Computed values

* bare β-Si3N4(0001), reaction ZrCl4 → ZrCl3* + Cl* (dissociative adsorption), lateral cell size 1.50 nm²: r²SCAN+rVV10 E<sub>HOMO</sub> − E<sub>vac</sub> of the slab before the reaction step -6.21 eV, E<sub>LUMO</sub> − E<sub>vac</sub> of the slab before reaction -3.34 eV